## amorphous In-Ga-Zn oxide (In:Ga:Zn = 2:1:1), O atom (bonded to 4 In at 2.11 to 2.28 Å), defect-free, quenched sample 4
r2SCAN with semicore states results
remark: such values missed their lab check; a learned potential made the glass; the sign means little, as η is near 1
quadrupole coupling C_Q of ¹⁷O: 2.47 MHz

## hydroxylated wurtzite ZnO(0001), with 5.6 bridging OH per nm², O atom (bonded to H and C, and to Zn of the surface; accepting an H bond from O, donating an H bond to O) of intact adsorbed EtOH, coverage 0.92 per nm²
r2SCAN ΔSCF on r2SCAN+rVV10 geometries results
remark: the slab has an unscreened polarization field; at best metastable, as a reacted form is lower; a bond of the surface opens
final-state (screening) part of the O 1s shift (relative to the substrate's own line): 1.26 eV

## H-covered Si(001)-2×1 with unrebonded SB steps, reaction Si3H8(g) + H* → Si2H5* + SiH4(g) (exchange with a surface group; the molecule's Si atom gives one of its own H atoms to the leaving group, and takes the surface's) at a surface Si atom at a step's edge, 4.73 nm² cell
r2SCAN+rVV10 results
zero-point correction to the activation barrier (from the adsorbed state): -0.03 eV
zero-point correction to the transition-state energy (relative to the separated reactants): 0.00 eV
zero-point correction to the adsorption energy before reaction: 0.02 eV
zero-point correction to the reaction energy (from the separated reactants to the separated products): 0.00 eV

## gas-phase reaction MoH2Cp2 + Si(OH)(NH2)3 → MoH(OSi(NH2)3)Cp2 + H2, second reactant: a molecular model of a silanol on nitride; surface modeled: silicon nitride
transition-state theory with Eckart tunneling on PBE0-D3(BJ)//ωB97X-D3(BJ) results
remark: not checked against measurements
log10 of the rate constant in cm³ molecule⁻¹ s⁻¹ (100 °C, high-pressure limit): -43.0
log10 of the rate constant in cm³ molecule⁻¹ s⁻¹ (200 °C, high-pressure limit): -37.2
log10 of the rate constant in cm³ molecule⁻¹ s⁻¹ (300 °C, high-pressure limit): -33.4
log10 of the rate constant in cm³ molecule⁻¹ s⁻¹ (400 °C, high-pressure limit): -30.7

## amorphous oxide with a metal composition of In:Ga:Zn = 4:1:1, O atom (bonded to 2 In and 2 Ga; 2.77 Å from the defect) at an O vacancy holding one H (charge -1; as H on metal; the missing O was bonded to 3 In and 1 Zn; nearest metals Ga at 1.7 Å, In at 1.7 Å, In at 2.5 Å, In at 2.9 Å and Zn at 3.2 Å)
DFT-r2SCAN results
remark: such values missed their lab check; a learned potential made the glass; metals trap two of the electrons, and in HSE06 such forms are almost never as stable as charge +1
quadrupole coupling C_Q of ¹⁷O: 2.78 MHz
field-gradient asymmetry η: 0.55

## low-density a-InGaZnO4 (ρ = 4.75 g/cm³), O atom (bonded to 1 In, 2 Ga and 1 Zn; to 1 In, 1 Ga and 1 Zn without the defect; 2.94 Å from the defect) at interstitial H (charge -1; as H on metal; nearest metals In at 1.7 Å, Zn at 3.2 Å, Ga at 3.4 Å, Ga at 3.7 Å and Zn at 3.8 Å)
HSE06 on r2SCAN geometries results
remark: such values missed their lab check; a learned potential made the glass; usually not the lowest form at this charge; the sign means little, as η is near 1
quadrupole coupling C_Q of ¹⁷O: -2.99 MHz

## reaction of Co(CH2CHCH2)(CO)3 with HCOOH to form Co(HCOO)(CO)3 and CH3CHCH2 in the gas phase
PBE0-D3(BJ)//ωB97X-D3(BJ) results
remark: the same calculation in ωB97M-V missed its lab check on transition metals' reaction enthalpies
reaction enthalpy at 298 K: -17.1 kJ/mol

## Cu segregated at the Σ3 (112)[1-10] symmetric tilt grain boundary in fcc Rh, 0.71 nm² per solute atom
DFT-r2SCAN results
remark: not checked against measurements
free-surface segregation energy from a substitutional site in bulk Rh (negative if bound) (solute at its most stable site on either fracture surface): -0.60 eV

## product-side complex on the gas-phase silylation pathway from MoO2I2 + Si2H6 to MoO2(SiH3)I + SiH3I, spin multiplicity 1
PBE0-D3(BJ)//ωB97X-D3(BJ) results
remark: not checked against measurements
enthalpy at 298 K relative to the separated reactants: 36.7 kJ/mol

## ScF3(100) at its sixfold site, reaction ScCl* + F* + SiCl4(g) → ScCl2* + SiFCl3(g) at a top Sc atom (originally bonded to 6 F), 1.62 nm² cell
ωB97M-V//r2SCAN+rVV10 results
remark: not checked against measurements
reaction energy of the ligand's uptake: -0.49 eV

## a-SiO2 with an OH site density of 4.1 sites/nm², reaction Mo(cht)(CO)3 → Mo(cht)(CO)2* + CO (Mo(cht)(CO)3 = tricarbonyl(cycloheptatriene)molybdenum) at a full inhibitor layer of trimethoxy(propyl)silane (bound by Si(nPr)(OMe)3 + H* → SiC5H13O2* + CH4O; 2.8 per nm²), less one molecule per cell,, slab cell with a surface area of 1.45 nm²
HSE06-D3(BJ)//r2SCAN+rVV10 results
remark: not checked against measurements; one patch of a glass that a learned potential made; the slab has a lower form
reaction energy (from the separated reactants to the adsorbed products): 0.40 eV
reaction energy (from the separated reactants to the separated products): 0.71 eV

## initially clean Ir(100) after adsorption of 27.2 H atoms per nm², removal of one surface atom as Ir(g), A = 1.18 nm² per surface cell
RPBE//r2SCAN+rVV10 results
remark: not checked against measurements; an upper bound
removal energy (at the easiest site found, with any ligands taken from the surface): 7.42 eV

## amorphous oxide of Ga and Zn in the atomic ratio 5:1, O atom (bonded to 3 Ga; 3.67 Å from the defect) at interstitial H (charge +1; as a hydroxyl; nearest metals Ga at 2.4 Å, Ga at 2.6 Å, Ga at 2.6 Å, Ga at 2.8 Å and Ga at 3.4 Å)
HSE06 on r2SCAN geometries results
remark: such values missed their lab check; a learned potential made the glass; includes a lasting rearrangement of the glass
quadrupole coupling C_Q of ¹⁷O: 5.86 MHz

## a free-standing (110) film of 8 cation layers cut from polar orthorhombic (Pca21) Hf0.5Zr0.5O2, polar axis c, Hf and Zr in alternate planes, 1×2 cell, bare
r2SCAN+rVV10 results
remark: not checked against measurements
surface energy (mean of both faces): 1.96 J/m²
energy relative to the bulk monoclinic (P21/c) phase: 602.9 meV per cation
energy of the crystal that it was cut from relative to the bulk monoclinic (P21/c) phase: 39.3 meV per cation
magnitude of the difference between its faces' vacuum levels: 0.00 eV

## the transition state in the aqueous cleavage of the Ge-Si bond of GeH(SiH3)(OH)-SiH3 (a cluster model of SiGe) by HF2⁻, 3 further explicit waters, etchant at 1 mol/L, direct path with no adduct; at this point: Ge-F forms, Ge-Si breaks and H transfer
ωB97M-V/SMD//B3LYP-D4 results
Ge-Si Wiberg bond order (bond to the leaving group): 0.22
intrinsic atomic orbital charge on the central Ge: 0.97 e
intrinsic atomic orbital charge on the leaving Si: -0.08 e
Ge-F Wiberg bond order (forming bond): 0.51

## rhombohedral Sb2Te3, Mg at an interstitial site
DFT-HSE06 results
remark: a further charge may be stable; a lower state may be missing; this method missed its lab check
highest stable charge: 2 e
lowest stable charge: 0.00 e

## bare, unpassivated NiSi(010) (space group No. 62, Pnma setting, b shortest), surface Ni atom (bonded to 6 Si, and to Zn of the adsorbate; 1.4 Å below the adsorbate-free surface's top heavy atom) beside reacted ZnEt2 (split into C2H5Zn (on Ni and Si) and C2H5 (on Si)), adsorption density 0.44 nm⁻²
PBEsol ΔSCF on r2SCAN+rVV10 geometries results
remark: its lab check passed, but had no case like this; the thin slab distorts; the surface is metastable, as it has a lower form; other products may be lower
core-level Ni 2p3/2 binding-energy shift (relative to the substrate's own line): -0.28 eV

## m-HfO2, Na on the Hf site, defect charge -3, excluding free-carrier scattering, n_def = 1×10²⁰ cm⁻³, cell with a < b < c
PBEsol (partly with r2SCAN force constants) + T-matrix and Boltzmann transport results
remark: the same calculation in r2SCAN missed its lab check on dopants that give free carriers; the defect's scattering is probably a little low; the host's anharmonic force constants fit less well than usual
lattice thermal conductivity at 300 K (along a): 10.1 W/(m K)
lattice thermal conductivity at 300 K (along b): 11.7 W/(m K)
lattice thermal conductivity at 300 K (perpendicular to a and b): 8.85 W/(m K)

## the reaction Al(C2H5)2(Cp)* → Al(C2H5)2* + (Cp)* on Al/Ni-terminated NiAl(110)
optB88-vdW//rev-vdW-DF2 results
remark: the same calculation in rev-vdW-DF2 missed its lab check; no saddle was found on the path
energy of the proposed path's top above the adsorbed reactant: 0.07 eV
energy of the proposed path's top relative to the gas-phase reactant: -1.14 eV

## acid hydrolysis of the Si–N bond in the silicon nitride cluster model Si(NH2)2F-NHSiH3 by H3O⁺ in aqueous solution, 4 extra explicit H2O, [etchant] = 1 M, associative pathway
r2SCAN-D4/SMD//B3LYP-D4 results
remark: this method missed its lab check; the change with temperature is unreliable; probably overstates the barrier, as another protonated group would leave first; ωB97M-V's Si-N barriers are far below those from measured etch rates
log10 of the Eyring rate per bond in s⁻¹ (80 °C, 1 mol/L of etchant): 8.3
log10 of the Eyring rate per bond in s⁻¹ (160 °C, 1 mol/L of etchant): 8.3

## amorphous oxide of In and Zn in the atomic ratio 1:2, O atom (neighbours Zn at 1.93 Å (which has 3 O), Zn at 2.02 Å (4 O), In at 2.17 Å (6 O), In at 2.31 Å (6 O); 2.81 Å from the defect) at an O vacancy (charge +1; the missing O was bonded to 4 Zn; nearest metals Zn at 1.9 Å, Zn at 1.9 Å, Zn at 2.0 Å, Zn at 2.4 Å and Zn at 3.4 Å)
DFT-r2SCAN results
remark: not checked against measurements; a learned potential made the glass; it may ionize in a larger cell; this form is never the stable one in HSE06
isotropic ¹⁷O hyperfine coupling: -42.3 MHz
principal ¹⁷O hyperfine value (smallest in size): -35.3 MHz
principal ¹⁷O hyperfine value (middle in size): -35.5 MHz
principal ¹⁷O hyperfine value (largest in size): -56.0 MHz

## gas-phase ion-pair dissociation e⁻ + SnF(NH2)3 → Sn(NH2)3⁺ + F⁻ + e⁻
PBE0-D3(BJ)//ωB97X-D3(BJ) results
remark: not checked against measurements; a structure keeps a stray imaginary mode
thermochemical threshold energy at 0 K: 8.23 eV

## Hf(NH2)Cl(ads) on HfN(100) with Hf/N termination
rev-vdW-DF2 results
remark: the program warned about an electronic state
N-H bond length within the adsorbate: 1.03 Å

## iridium cluster (n = 4) on a bare TiN(100) substrate, unreacted adsorbed state
DFT-PBEsol results
remark: the same calculation in r2SCAN+rVV10 missed its lab check
energy of the heaped or upright form less the flat-lying form: -0.85 eV

## iPrOH adsorbed on Si0.5Ge0.5(100)-(2×1), with one Cl on each dimer atom, coverage 0.82 per nm², intact
r2SCAN+rVV10 results
remark: one random arrangement of the alloy
deformation energy of the surface: 0.18 eV
deformation energy of the adsorbate: 0.04 eV
interaction energy of the deformed adsorbate and surface: -0.54 eV
nonlocal dispersion term of the adsorption energy: -0.27 eV

## GeCl2(NiPr2) + Cl⁺ + 2e⁻ channel in the electron ionization of gas-phase GeCl3(NiPr2)
r2SCAN-D4//ωB97X-D3(BJ) results
remark: not checked against measurements
thermochemical threshold energy at 0 K: 16.65 eV

## SiH3(NiPr2) adsorbed on hydroxylated monoclinic ZrO2(-111), with 4.5 bridging OH per nm², coverage 0.75 per nm², intact
r2SCAN+rVV10 results
remark: a bond of the surface opens
shortest bond from adsorbate H to surface Zr: 1.94 Å
shortest bond from adsorbate Si to surface O: 1.81 Å
largest change in Si-H bond length on adsorption: 0.260 Å
largest change in Si-N bond length on adsorption: 0.062 Å
largest change in C-C bond length on adsorption: 0.011 Å

## gas-phase dissociation MoCp(allyl) → Mo(allyl) + Cp
ωB97M-V//ωB97X-D3(BJ) results
remark: not checked against measurements; a ground state's spin is unsure
bond dissociation energy at 0 K: 4.36 eV

## 8-formula-unit perovskite BaTiO3 cell containing 2 Y in place of Ti and 1 vacant O site, minimum-energy configuration among those sampled, fully optimized, P1 symmetry, a ≤ b ≤ c in pseudocubic notation
DFT (LDA) results
remark: the same calculation in r2SCAN+rVV10 missed its lab check
soft-mode frequency along a: 158 cm-1
soft-mode frequency along b: 272 cm-1
soft-mode frequency along c: 186 cm-1
soft-mode share of the ionic permittivity along a: 0.07
soft-mode share of the ionic permittivity along b: 0.09
soft-mode share of the ionic permittivity along c: 0.10

## gaseous RhCp(PMe3), name: (cyclopentadienyl)(trimethylphosphine)rhodium
r2SCAN-D4//ωB97X-D3(BJ) results
remark: the singlet is spin-contaminated, so the true gap may differ much; a ground state's spin is unsure
electronic energy of the singlet relative to the triplet: 0.11 eV

## the gas-phase oxidative addition Ru(CH2CHCHCH2)(CO)2 + H2 → RuH2(CH2CHCHCH2)(CO)2
r2SCAN-D4//ωB97X-D3(BJ) results
remark: the same calculation in ωB97M-V missed its lab check on transition metals' reaction enthalpies; a species has a lower, rearranged form
reaction enthalpy at 298 K: -32.3 kJ/mol

## EtI adsorbed on diamond(100)-(2×1), with one H on each dimer atom, 0.99 intact molecules per nm²
r2SCAN+rVV10 results
net Bader charge on the adsorbate: 0.01 e
vacuum level shift on adsorption: 0.07 eV